First-principles data

r²SCAN gives Ba₂SrZn (P4/mmm) a cell parameter a of 4.186 Å and a unit-cell parameter c of 10.74 Å.
r²SCAN predicts that MnAgAl₂ (P4/mmm) has a cell parameter a of 2.817 Å, a unit-cell parameter c of 7.532 Å, a ρ_calc of 6.022 g/cm3, an average distance from each atom to its closest neighbor of 2.680 Å and a minimum nearest-neighbour distance of 2.634 Å.
GGA-PBEsol predicts that Co₈Au (I4/mmm) has a cell parameter a of 7.536 Å, a unit-cell parameter c of 3.544 Å, a ρ_calc of 11.03 g/cm3, an average distance from each atom to its closest neighbor of 2.390 Å and a minimum nearest-neighbour distance of 2.358 Å.
r²SCAN predicts that Al substituting for Si in IrPtSi4 (Fddd) (1 in 16) has a cell parameter a of 8.078 Å, a unit-cell parameter b of 8.095 Å, a unit-cell parameter c of 11.45 Å, a doped-site bond distance d_avg, averaged over the 10 nearest neighbours of 2.712 Å and a relative change in volume per atom of 0.223 %.
r²SCAN gives MgPb3Sn2S6 (P3m1) a cell parameter a of 4.089 Å and a unit-cell parameter c of 20.28 Å.
r²SCAN predicts that a Mg atom occupying a Ti lattice site in B11 TiAu (sublattice concentration 1/16) has a cell parameter a of 3.343 Å, a unit-cell parameter c of 6.056 Å, a doped-site bond distance d_avg, averaged over the 14 nearest neighbours of 3.008 Å and a relative change in volume per atom of 0.559 %.
HSE predicts that NaLiSeO₄ (I4̄) has a cell parameter a of 5.241 Å, a unit-cell parameter c of 7.665 Å, a ρ_calc of 2.727 g/cm3, an average distance from each atom to its closest neighbor of 1.791 Å and a minimum nearest-neighbour distance of 1.642 Å.
r²SCAN gives Ga₇PAs₆ (Cm) a cell parameter a of 17.36 Å, a unit-cell parameter b of 3.985 Å and a unit-cell parameter c of 9.764 Å.